According to r2SCAN+rVV10, P63/mmc Zr(0001) on Fm-3m Li2Se(111) has a shortest distance across of 2.77 Å and an interface dipole of 2.54 eV.
According to r2SCAN+rVV10, the hexagonal ZrB2(0001)/trigonal SrZn2P2(0001) interface has a shortest distance across of 2.65 Å and an interface dipole of 0.618 eV.
At the r2SCAN+rVV10 level, the hexagonal MoC(10-10)/trigonal La2O3(0001) interface shows a shortest distance across of 1.43 Å and an interface dipole of 2.65 eV.
At the r2SCAN+rVV10 level, Fd-3m PrMg2(110) on I-42d AgInS2(101) shows a shortest distance across of 2.44 Å and an interface dipole of -1.74 eV.
According to r2SCAN+rVV10, P4/mmm MnGa(001) on F-43m AlP(100) has a shortest distance across of 2.44 Å.
According to r2SCAN+rVV10, the bcc Nb(110)/α-SrTa2O6(100) interface has a shortest distance across of 2.06 Å and an interface dipole of 1.41 eV.
At the r2SCAN+rVV10 level, the cubic TiN(100)/tetragonal Ba2ZnN2(001) interface, coincidence cell 2 shows a shortest distance across of 1.83 Å and an interface dipole of 1.48 eV.
At the r2SCAN+rVV10 level, P42/mnm TaO2(110) on P63mc CdS(10-10) shows a shortest distance across of 2.24 Å and an interface dipole of 0.379 eV.
According to r2SCAN+rVV10, the tetragonal Ta5Ge3(110)/c-BN(110) interface has a shortest distance across of 1.92 Å and an interface dipole of -0.946 eV.
According to r2SCAN+rVV10, P63/mmc La(0001) on R3c LiTaO3(11-20) has a shortest distance across of 2.33 Å and an interface dipole of -0.917 eV.
According to r2SCAN+rVV10, the trigonal Co2AlSi2(11-20)/cubic Na2S(110) interface, coincidence cell 3 has a shortest distance across of 2.49 Å and an interface dipole of 2.42 eV.
According to r2SCAN+rVV10, the tetragonal TiAl3(112)/hexagonal AuSn(0001) interface has a shortest distance across of 2.42 Å.
According to r2SCAN+rVV10, the spinel Co3O4(100)/orthorhombic SrBi2Ta2O9(100) interface has a shortest distance across of 1.79 Å and an interface dipole of -0.349 eV.
At the r2SCAN+rVV10 level, the fcc Cu(111)/hexagonal Ba4Ta2O9(0001) interface shows a shortest distance across of 3.10 Å and an interface dipole of 1.23 eV.
According to r2SCAN+rVV10, the bcc Ta(110)/tetragonal ZrO2(101) interface, coincidence cell 2 has a shortest distance across of 2.08 Å and an interface dipole of 0.986 eV.
At the r2SCAN+rVV10 level, the orthorhombic SrRuO3(101)/rhombohedral Ba2NF(10-14) interface shows a shortest distance across of 1.89 Å and an interface dipole of 2.95 eV.
According to r2SCAN+rVV10, the bcc Ta(110)/rhombohedral AlF3(01-12) interface has a shortest distance across of 2.22 Å and an interface dipole of -1.09 eV.
According to r2SCAN+rVV10, the cubic YMg(100)/orthorhombic PdP2O6(210) interface has a shortest distance across of 2.19 Å and an interface dipole of -3.14 eV.
According to r2SCAN+rVV10, the tetragonal Nb5Si3(100)/triclinic HfZrO4(001) [baddeleyite (001)] interface has a shortest distance across of 1.82 Å and an interface dipole of 0.350 eV.
According to r2SCAN+rVV10, the fcc Cu(100)/tetragonal Sr3Ti2O7(001) interface has a shortest distance across of 2.00 Å and an interface dipole of 2.48 eV.
At the r2SCAN+rVV10 level, P-6m2 MoC(10-10) on P63/mmc SrCuAs(10-10) shows a shortest distance across of 1.96 Å and an interface dipole of 1.87 eV.
At the r2SCAN+rVV10 level, the tetragonal Zr2Ni(211)/rhombohedral KHoS2(0001) interface shows a shortest distance across of 3.52 Å and an interface dipole of 1.97 eV.
At the r2SCAN+rVV10 level, the post-perovskite CaPtO3(001)/trigonal HfSe2(0001) interface, coincidence cell 2 shows a shortest distance across of 2.86 Å.
At the r2SCAN+rVV10 level, the hexagonal Ti2AlC(0001)/tetragonal NdOBr(001) interface shows a shortest distance across of 2.56 Å and an interface dipole of 1.22 eV.